compound  space group  case  method  a-axis lattice constant [Å]  unit cell dimension c [Å]  density ρ [g/cm^3]  average nearest-neighbor distance [Å]  min. NN distance for Sn [Å]
SiSn  I-4m2, #119  P = 2 GPa  r2SCAN meta-GGA  5.282  3.011  5.804  2.746  2.746